## MoBaPO6 in P312
WC results
remark: doubtful: it includes the strain energy of another functional's geometry
formation energy: -2.4 eV/atom

## strontium tin oxide (Sr6SnO8) in Fm-3m
rigid-ion Morse (force field) results
bulk modulus: 72 GPa

## InMg2SbO6 in R3
SevenNet-0+D3(BJ) (machine-learned potential) results
formation energy: -2.1 eV/atom

## KLiNb2Se6 in R3
DFT-r2SCAN results
volume: 30 Å³/atom

## Ga2TeSe in P63mc, biaxially strained by +1.6% in the (0001) plane
DFT (LDA) results
energy relative to the unstrained cell: 3.724 meV/atom
mean in-plane stress, positive in tension: 1.504 GPa

## cerium platinum silicide (CePtSi) in I41md, P = 1.5 GPa
DFT-PBEsol results
reflectance at 589 nm: 55.94 %
refractive index at 589 nm: 2.406
extinction coefficient at 589 nm: 3.200
refractive index at 193 nm: 1.542
extinction coefficient at 193 nm: 1.937

## Cr-Rh-Pt compound Cr4RhPt in F-43m
SCAN results
density of states within about 0.2 eV of the Fermi level: 0.806 states/eV per atom

## Pb3Mg2Se4Te in Imm2
DFT-HSE06 results
formation energy: -0.7 eV/atom

## CdZn2HgTe4 in I-4
Stillinger-Weber (force field) results
elastic constant C44: 23.09 GPa
Poisson's ratio (Hill average): 0.327
longitudinal speed of sound in a polycrystal: 3.365 km/s
transverse speed of sound in a polycrystal: 1.706 km/s
elastic Debye temperature: 181.2 K

## hcp Ru in P63/mmc, +1.5% uniaxial strain along [11-20], other dimensions held
WC results
density of states within about 0.2 eV of the Fermi level: 0.826 states/eV per atom
mean Fermi velocity: 6.364 10⁵ m/s
energy relative to the unstrained cell: 5.897 meV/atom
uniaxial stress, positive in tension: 8.867 GPa

## Hf-Zr-Mn compound HfZr2Mn3 in P-3m1, ISPIN = 1
DFT (LDA) results
remark: doubtful: the average over energy may be far from the value at the Fermi level itself, and can even change the other way
density of states within about 0.4 eV of the Fermi level: 1.500 states/eV per atom

## indium tungsten nitride (InWN3) in Pmc21, biaxially strained by +3% in the (001) plane
DFT-PBEsol results
remark: doubtful
lattice constant a: 3.677 Å